Calculated properties

unsupported 6-cation-layer HfO₂ (111) slab cleaved from the monoclinic P21/c phase, bare slab, 2 Gd_Hf + 1 V_O per 49 Å² cell, Gd in the 2nd cation layer by one-shot HSE06 on r2SCAN+rVV10 orbitals and geometries (remark: not checked against measurements) → E_sol vs. Gd₂O₃ (bixbyite, consumed) and HfO₂ (monoclinic, released) 0.083 eV per Gd
slab model of the tetragonal ZrO₂ (101) surface (P42/nmc, free-standing, 6 cation layers), indexed on a 3.6 × 3.6 × 5.2 Å cell, 2 H₂O adsorbed on each face, 2 Gd substituting for Zr and 1 O vacancy per 45 Å² cell, dopants in the central layers by r2SCAN on r2SCAN+rVV10 geometries (remark: not checked against measurements) → E_sol vs. Gd₂O₃ (bixbyite, consumed) and ZrO₂ (monoclinic, released) -0.052 eV per Gd